DFT results

Crystal	Space group	Case	Method	Result
Sc₃S₄ (scandium sulfide)	P1̄	chlorine dopant on a sulfur site (ClS) (4-fold site), 1 in 16	r2SCAN	lattice constant a 3.675 Å; lattice constant b 6.377 Å; lattice constant c 6.396 Å; mean distance from the doped site to its 4 nearest neighbours 2.685 Å; change in volume per atom -0.129 %
Al4P3As	Pmm2	-	rVV10	calculated widest gap near the Fermi level 1.393 eV; calculated gap between filled and empty levels 1.393 eV
Ir₂NiGe₄ (iridium nickel germanide)	-	(001)-oriented slab, about 11 Å thick (on the ordered crystal's own axes)	MS1	density of states within about 0.2 eV of the Fermi level 0.495 states/eV per atom
Pd-Ga-Al compound PdGaAl	I4mm	(100)-oriented surface, 10.0 Å film	SevenNet-l3i5 (machine-learned potential)	surface energy 1.0 J/m²